DFT results

Formula	Symmetry	Theory	Remark	Bulk modulus B0 [GPa]
C5HfTi4	#87	DFT (PBEsol)	-	260
GaMgRu	#107	PET-MAD-S 1.6 (machine-learned potential)	-	82
GaIr2Zn	#123	DFT (PBEsol)	-	244
As4Cd2Li4MgZn	#121	DFT (r2SCAN)	-	54
Ti5Fe4Rh	P4/mmm	DFT (r2SCAN)	doubtful	62
Y3InO	P63/mmc	MACE-MPA-0 (machine-learned potential)	-	62
Ni3PtPd8Tl4	I4/mmm	MACE-MPA-0 (machine-learned potential)	-	119
Bi2BrIO2	#99	rVV10	-	39
PdPt2Ta3	#123	DFT (PBEsol)	-	257
chalcopyrite GeSb2Zn	#122	DFT (LDA)	-	60
Ba2Pd6CuP	R-3m	PET-OMat-S (machine-learned potential)	-	81
Se3SiY4	#139	DFT (PBEsol)	-	82
Fe2GeO5	#63	SevenNet-l3i5 (machine-learned potential)	-	160
Co4HfZn2Zr3	#5	PET-OMat-S (machine-learned potential)	-	140
RuTe3V	#148	DFT (r2SCAN)	-	57
Bi2SSe2	#12	DFT (LDA)	-	45
NaCl-type AmP	-	DFT (r2SCAN)	-	70
FeNi2	#63	DFT (PBEsol)	-	217
AuMnO3	#11	PET-OMat-S (machine-learned potential)	not the ground state	71
NaO5PTe	#2	MACE-MPA-0 (machine-learned potential)	-	32
Ba2Ru3O10	C2/m	SevenNet-0 (machine-learned potential)	-	58
LaNbOP	#129	DFT (PBEsol)	-	101
SrMgO2	P3121	rigid-ion Morse (force field)	-	78
CsAlH2	Cmcm	PET-OMat-S+D3(BJ) (machine-learned potential)	-	17